## BaMgSi (Pnma)
DD-RSH-CAM with spin-orbit coupling results
computed electronic band gap: 0.3 eV

## anti-litharge cuprous iodide
r2SCAN results
me*: 0.24 mₑ
experiment: CuI (cubic (Td)): electron mass = 0.3 m_e (single crystal)

## KInC4 (P6/mmm)
r²SCAN+rVV10 results
magnetic moment: 0.0 μ_B/atom

## YBr4O(ClO2) (Pc)
r²SCAN+rVV10 results
enthalpy of formation: -0.9 eV/atom

## NaLiBi2Te4 (R-3m)
r2SCAN results
remark: without LO-TO splitting
top zone-centre optical mode: 227 cm⁻¹

## Ta4NiGa (P4/mcc)
r2SCAN results
RMS Fermi velocity vF,rms: 2.85 10⁵ m/s

## Li4SiO4 (P42/m)
r2SCAN results
computed lowest direct bandgap: 5.56 eV

## Ba6CdSn3Nb2O18 (I4/m)
HSE06 results
computed lowest direct bandgap: 3.16 eV
computed band-gap energy (incl. SOC): 3.16 eV